At the LDA level, ordered Mg0.25Cd0.25Zn0.5O in P4/mmm, tetragonal (superlattice with a 1 + 1 repeat) shows a shear modulus (Hill average) of 71.78 GPa, a Young's modulus (Hill average) of 190.3 GPa, an elastic constant C11 of 290.3 GPa, an elastic constant C12 of 125.5 GPa, an elastic constant C13 of 133.8 GPa and an elastic constant C33 of 267.4 GPa.
At the PET-OMAD-S (machine-learned potential) level, TaNbPSbS2 in Cm (1 + 1 superlattice) shows a shear modulus (Hill average) of 52.26 GPa, a Young's modulus (Hill average) of 131.4 GPa, a highest zone-centre vibration of the computed cell of 405.0 cm⁻¹, a Poisson's ratio (Hill average) of 0.257, a longitudinal speed of sound in a polycrystal of 4.683 km/s and a transverse speed of sound in a polycrystal of 2.678 km/s.
At the MACE-MPA-0 (machine-learned potential) level, Al1 Ge1 Ni2 in P4/mmm, tetragonal (remark: doubtful: it relaxed to a cell whose proportions differ from the given one's by over 8%) shows a shear modulus (Hill average) of 38.66 GPa, a Young's modulus (Hill average) of 107.1 GPa, an elastic constant C11 of 217.1 GPa, an elastic constant C12 of 101.7 GPa, an elastic constant C13 of 145.5 GPa and an elastic constant C33 of 181.5 GPa.
At the EAM (force field) level, Co2 Fe2 Ni2 Pd1 Pt1 in Pmmm, orthorhombic (superlattice with a 1 + 1 repeat) shows a shear modulus (Hill average) of 53.37 GPa and a Young's modulus (Hill average) of 144.7 GPa.
According to MACE-MPA-0+D3(BJ) (machine-learned potential), ordered In0.5Al0.25Ga0.25As0.25Sb0.75 in Pm, monoclinic (superlattice with a 2 + 2 repeat) has a shear modulus (Hill average) of 21.07 GPa, a Young's modulus (Hill average) of 55.67 GPa, a Poisson's ratio (Hill average) of 0.321, a Vickers hardness (empirical estimate) of 3.181 GPa, a longitudinal speed of sound in a polycrystal of 3.887 km/s and a transverse speed of sound in a polycrystal of 1.994 km/s.
At the Stillinger-Weber (force field) level, ordered Cd0.5Hg0.5S0.5Te0.25Se0.25 in Pm, monoclinic (superlattice with a 1 + 1 repeat) shows a shear modulus (Hill average) of 25.25 GPa, a Young's modulus (Hill average) of 65.52 GPa, a Poisson's ratio (Hill average) of 0.298, a longitudinal speed of sound in a polycrystal of 3.611 km/s, a transverse speed of sound in a polycrystal of 1.939 km/s and an elastic Debye temperature of 213.0 K.
According to MACE-MPA-0 (machine-learned potential), Al1 C1 Ga1 O1 in P3m1, trigonal has a shear modulus (Hill average) of 59.37 GPa, a Young's modulus (Hill average) of 155.6 GPa, an elastic constant C11 of 235.2 GPa, an elastic constant C12 of 104.0 GPa, an elastic constant C13 of 86.66 GPa and an elastic constant C33 of 210.1 GPa.
At the PET-MAD-S 1.6 (machine-learned potential) level, TaMoAs2 in P21/m shows a shear modulus (Hill average) of 66.76 GPa, a Young's modulus (Hill average) of 172.3 GPa and a highest zone-centre vibration of the computed cell of 264.3 cm⁻¹.